First-principles data

GGA-PBEsol gives Ca2LaNbO6 in R3 an atomic volume of 14.1 A^3/atom. r²SCAN+D3(BJ) gives ScTlTe3 in Cmc2_1 a heat of formation of -0.75 eV per atom. N12 gives NiAlGe in F-43m (at 8 GPa) (remark: without LO-TO splitting) a highest-frequency Γ mode without LO–TO splitting of 326 1/cm. LDA gives 1T-TiS2 (+2% uniaxial strain along [11-20], other dimensions held) a DOS near EF (about ±0.2 eV) of 0.226 states/eV per atom, an average Fermi velocity of 3.551 10⁵ m/s, an E_strain of 3.140 meV/atom and an axial stress under uniaxial loading (tensile positive) of 2.979 GPa. r²SCAN predicts that Ca3BeN2O in P4/mmm has a minimum optical phonon frequency ω_min at the Γ point (imaginary modes negative) of 128.2 1/cm. r²SCAN predicts that ordered Sr0.5Ca0.5ZnCl4 in I-4 has an atomic volume of 24.4 A^3/atom. GGA-PBEsol gives SrClBr in R-3m (remark: without LO-TO splitting) a highest-frequency Γ mode without LO–TO splitting of 173 1/cm. PET-OMat-S (machine-learned potential) predicts that W3Ag in Immm has a minimum optical phonon frequency ω_min at the Γ point (imaginary modes negative) of 83.92 1/cm. r²SCAN predicts that ReB2-type RuB2 in P63/mmc (+2% uniaxial strain along [0001]) has a DOS near EF (about ±0.2 eV) of 0.348 states/eV per atom and an axial stress under uniaxial loading (tensile positive) of 14.93 GPa. r²SCAN gives Mo2Nb2CN3 in Pmm2 a resistivity ρ at 300 K of 17.3 micro-ohm cm. HSE06 gives BaSrLuAsO6 in F-43m (remark: doubtful: it includes the strain energy of another functional's geometry) a ΔE_mix vs. Fm-3m Ba2LuAsO6 and Fm-3m Sr2LuAsO6 of 5.346 meV/atom. HSE06 gives TaNb2Ti2Mo in Cmmm a DOS near EF (about ±0.2 eV) of 1.150 states/eV per atom.